DFT results

Q: What does rev-vdW-DF2 give for a substitutional hafnium impurity at the yttrium site (Hf_Y) (site 2 of 2) in YHBrI (P-6m2) (sublattice concentration 1/8)?
A: The energy of substitution is 3.03 eV.

Task: estimate the r2SCAN meta-GGA result for Ru substituting for Pb in galena (PbS) (Fm-3m) (1 in 16).
Answer: energy of substitution 2.87 eV

Q: What does HSE06 hybrid DFT give for a substitutional arsenic impurity at the germanium site (As_Ge) (9-fold site) in Sc3Ni4Ge4 (Immm) (sublattice concentration 1/12)?
A: The energy of substitution is -0.85 eV.

Task: estimate the PET-OMat-S (machine-learned potential) result for a substitutional aluminum impurity at the boron site (Al_B) in BaPt4B4 (I4/m) (sublattice concentration 1/12).
Answer: energy of substitution -0.57 eV

Task: estimate the MACE-MPA-0 (machine-learned potential) result for a substitutional sulfur impurity at the oxygen site (S_O) (site 4 of 4) in SnAl4O7 (Pmn21) (sublattice concentration 1/28).
Answer: energy of substitution 4.10 eV

Task: estimate the r2SCAN meta-GGA result for a substitutional vanadium impurity at the molybdenum site (site 3 of 3) in HfMoN2 (P312) (sublattice concentration 1/9).
Answer: energy of substitution -0.86 eV

Task: estimate the r2SCAN meta-GGA result for a substitutional rhenium impurity at the magnesium site (Re_Mg) (4-fold site) in magnesium orthosilicate (Cmc21) (sublattice concentration 1/12) (remark: doubtful).
Answer: energy of substitution 8.64 eV

Q: What does r²SCAN+rVV10 give for a substitutional tin impurity at the arsenic site (Sn_As) in BaZrAs2O8 (C2/m) (sublattice concentration 1/8) (remark: doubtful: it includes the strain energy of another functional's geometry)?
A: The energy of substitution is 2.58 eV.

Q: What does DFT-LDA give for a substitutional scandium impurity at the calcium site (Sc_Ca) in Sr2CaAu2 (P4/mbm) (sublattice concentration 1/6) (remark: doubtful: it includes the strain energy of another functional's geometry)?
A: The energy of substitution is 0.68 eV.

Q: What does PET-OMAD-S (machine-learned potential) give for a substitutional calcium impurity at the magnesium site (Ca_Mg) (site 3 of 3) in Mg9In4 (I4/m) (sublattice concentration 1/27)?
A: The energy of substitution is -0.34 eV.

Q: What does r2SCAN meta-GGA give for a substitutional sulfur impurity at the oxygen site (S_O) (site 4 of 4) in BaRuO4 (P21/c) (sublattice concentration 1/16)?
A: The energy of substitution is 1.72 eV.

Task: estimate the SevenNet-l3i5 (machine-learned potential) result for a substitutional indium impurity at the gallium site (In_Ga) in Heusler MnRu2Ga (sublattice concentration 1/8) (remark: not the ground state).
Answer: energy of substitution 1.11 eV

Task: estimate the rev-vdW-DF2 result for a substitutional cadmium impurity at the aluminum site (Cd_Al) (next to 1 Al and 3 Te) in GaAl2Te3 (C2/m) (sublattice concentration 1/12) (remark: doubtful: it includes the strain energy of another functional's geometry).
Answer: energy of substitution 0.80 eV

Task: estimate the r2SCAN meta-GGA result for Cd substituting for Y in YB4 (P4/mbm) (1 in 8).
Answer: energy of substitution 4.95 eV

Task: estimate the r2SCAN meta-GGA result for Ca substituting for In in InGaZnO4 (R3m) (1 in 4).
Answer: energy of substitution -0.78 eV

Task: estimate the r²SCAN+rVV10 result for a substitutional tin impurity at the iron site (Sn_Fe) (12-fold site) in Fe5Al8 (I-43m) (sublattice concentration 1/10) (remark: doubtful: it includes the strain energy of another functional's geometry).
Answer: energy of substitution 2.50 eV

Task: estimate the r2SCAN meta-GGA result for a substitutional arsenic impurity at the sulfur site (As_S) (site 1 of 2) in SnHgS2 (P3m1) (sublattice concentration 1/18).
Answer: energy of substitution 1.60 eV

Q: What does PET-MAD-S 1.6 (machine-learned potential) give for a substitutional arsenic impurity at the bismuth site (As_Bi) in Ca5Bi3 (P63/mcm) (sublattice concentration 1/12)?
A: The energy of substitution is -0.50 eV.

Q: What does PET-OMat-S (machine-learned potential) give for a substitutional lanthanum impurity at the yttrium site (La_Y) in Mg2YGe2 (I4/mmm) (sublattice concentration 1/5)?
A: The energy of substitution is -0.50 eV.

Task: estimate the AM05 result for a substitutional phosphorus impurity at the selenium site (P_Se) in Cd2HgSeTe2 (Cmc21) (sublattice concentration 1/6) (remark: doubtful: it includes the strain energy of another functional's geometry).
Answer: energy of substitution 1.29 eV

Task: estimate the HSE06 hybrid DFT result for a substitutional cadmium impurity at the gold site (Cd_Au) in CaAuGa6 (P4/mmm) (sublattice concentration 1/4).
Answer: energy of substitution 1.38 eV

Q: What does r²SCAN+D3(BJ) give for a substitutional scandium impurity at the zirconium site (Sc_Zr) in Zr2Ag3 (I4/mmm) (sublattice concentration 1/10)?
A: The energy of substitution is -0.25 eV.

Q: What does N12 give for a substitutional molybdenum impurity at the titanium site (Mo_Ti) (site 2 of 2) in D024 TiPd3 (P63/mmc) (sublattice concentration 1/12) (remark: doubtful: it includes the strain energy of another functional's geometry)?
A: The energy of substitution is 2.89 eV.

Q: What does N12 give for a substitutional lithium impurity at the zinc site (Li_Zn) in NbPt9Zn2 (P4/mmm) (sublattice concentration 1/4)?
A: The energy of substitution is 0.35 eV.

Q: What does DFT-LDA give for a substitutional mercury impurity at the silver site (Hg_Ag) in Sr4PtAg (P4/mmm) (sublattice concentration 1/4) (remark: doubtful: it includes the strain energy of another functional's geometry)?
A: The energy of substitution is -0.74 eV.

Task: estimate the r²SCAN+SOC result for a substitutional yttrium impurity at the lanthanum site (Y_La) (6-fold site) in La4Ti3O12 (R-3) (sublattice concentration 1/12) (remark: doubtful: it includes the strain energy of another functional's geometry).
Answer: energy of substitution 0.19 eV

Task: estimate the r2SCAN meta-GGA result for Cu substituting for Ti in Ti2C (I41/amd) (1 in 16) (remark: doubtful: it includes the strain energy of another functional's geometry).
Answer: energy of substitution 2.88 eV

Q: What does r2SCAN meta-GGA give for a substitutional cadmium impurity at the magnesium site (Cd_Mg) in MgPtPdAu (Pmmm) (sublattice concentration 1/8)?
A: The energy of substitution is 1.09 eV.

Q: What does HSE06 hybrid DFT give for Ga substituting for Al (site 1 of 3) in Y2Au3Al4Sn (C222) (1 in 12) (remark: doubtful: it includes the strain energy of another functional's geometry)?
A: The energy of substitution is 0.33 eV.

Q: What does DFT (PBEsol) give for B substituting for Te in rock-salt GaTe (Fm-3m) (1 in 16) (remark: doubtful)?
A: The energy of substitution is 2.52 eV.

Q: What does r2SCAN meta-GGA give for a titanium substitutional (Ti_Zr) in fcc zirconium (sublattice concentration 1/27)?
A: The energy of substitution is 0.26 eV.

Task: estimate the r2SCAN meta-GGA result for a substitutional nitrogen impurity at the oxygen site (N_O) (site 2 of 3) in tellurium dioxide (Ima2) (sublattice concentration 1/32) (remark: doubtful: it includes the strain energy of another functional's geometry).
Answer: energy of substitution 4.45 eV